Task: estimate the r²SCAN result for the (100) surface of RhGa3 [P42/mnm] (12.9 Å film).
Answer: density of states within about 0.2 eV of the Fermi energy 0.356 states/eV per atom

Task: estimate the HISS result for the (0 0 1) facet of CoMo5Ta6 [Immm] (13.5 Å thick film).
Answer: density of states within about 0.2 eV of the Fermi energy 0.516 states/eV per atom

Q: What does GGA-PBEsol give for a film with its surfaces parallel to the (10-11) planes of BiF6Fr2 (thickness: approx. 8 Å, indexing: ordered cell, substitution: Cl for outermost F)?
A: The density of states within about 0.2 eV of the Fermi energy is 0.267 states/eV per atom.

Q: What does GGA-PBEsol give for Ti2In2N [R-3m]?
A: The density of states within about 0.2 eV of the Fermi energy is 0.539 states/eV per atom.

Task: estimate the GGA-PBEsol result for the (0 0 1) facet of ScSiTi [P4/nmm] (21.5 Å thick film).
Answer: density of states within about 0.2 eV of the Fermi energy 0.851 states/eV per atom

Q: What does HSE give for a film with its surfaces parallel to the (10-10) planes of Co5Fe6Ni (≈10-Å-thick layer, film plane {211} in the underlying cubic frame, outermost Fe exchanged for Ru) (remark: doubtful: the cells may differ in a second way, such as a distortion that only some of them made, so their differences needn't come from the stated change)?
A: The density of states within about 0.2 eV of the Fermi energy is 0.212 states/eV per atom and the spin polarization near the Fermi level is 16.37 %.

Task: estimate the v2-sregTM result for the (1 1 0) facet of CaIr2Zr [P4/mmm] (11.4 Å thick film).
Answer: density of states within about 0.2 eV of the Fermi energy 0.829 states/eV per atom

Q: What does r²SCAN give for a film with its surfaces parallel to the (001) planes of calcium ruthenium trioxide (about 8 Å thick, with selenium in place of the outermost oxygen)?
A: The density of states within about 0.2 eV of the Fermi energy is 0.275 states/eV per atom, the spin polarization near the Fermi level is -67.74 % and the largest local spin magnetic moment μ_spin is 1.035 μ_B.

Task: estimate the HISS result for HfSiTi [P-62m].
Answer: density of states within about 0.2 eV of the Fermi energy 0.330 states/eV per atom

Task: estimate the HSE result for the (1 1 0) facet of ordered CoGa0.8Al0.2 [P4/mmm] (8.0 Å thick film).
Answer: density of states within about 0.2 eV of the Fermi energy 0.382 states/eV per atom

Q: What does GGA-PBEsol give for the (101) surface of Ti4FeRh [P4/mmm] (5.7 Å film)?
A: The density of states within about 0.2 eV of the Fermi energy is 1.047 states/eV per atom.

Q: What does HSE give for a film with its surfaces parallel to the (101) planes of NbRh (about 11 Å thick, with zirconium in place of the outermost niobium)?
A: The density of states within about 0.2 eV of the Fermi energy is 0.626 states/eV per atom.

Task: estimate the r2SCAN+D3(BJ) result for the (10-10) facet of Au7Cu2 [P-62m] (13.3 Å thick film).
Answer: density of states within about 0.2 eV of the Fermi energy 0.258 states/eV per atom

Task: estimate the GGA-PBEsol result for the (1 1 0) facet of ordered W0.5Mo0.5Ge2 [P4/mmm] (11.7 Å thick film).
Answer: density of states within about 0.2 eV of the Fermi energy 0.627 states/eV per atom

Task: estimate the GGA-PBEsol result for the (1 1 0) facet of AlCa4Zn [P4/mmm] (5.2 Å thick film) (remark: doubtful).
Answer: density of states within about 0.2 eV of the Fermi energy 0.921 states/eV per atom

Task: estimate the GGA-PBEsol result for Ag2LaZn [R-3m].
Answer: density of states within about 0.2 eV of the Fermi energy 0.701 states/eV per atom, average band velocity magnitude at E_F 4.814 10⁵ m/s, Hill shear modulus 25.28 GPa, Young's modulus E in the Hill approximation 67.75 GPa, elastic stiffness constant C11 121.1 GPa and elastic stiffness constant C12 63.75 GPa